Computed values

hydrogen-terminated silicon (110) with one Si-H bond per top-layer atom, etch step (*Si)(*SiH)2SiH + MeOH(g) → (*Si)(*SiH)2Si(OCH3) + H2(g) (MeOH replacing H), simulation box with 1.25 nm² in-plane area by HSE06-D3(BJ)//r2SCAN+rVV10 with a ωB97M-V cluster correction (remark: r2SCAN+rVV10 missed its lab check on barriers) -> energy barrier from the adsorbed reactants to the transition state 1.70 eV, ΔE‡ measured from the separated reactants 1.47 eV, reverse activation energy relative to the adsorbed products 2.18 eV, effective barrier (largest energy rise from an earlier to a later state along the pathway, including desorption) 1.70 eV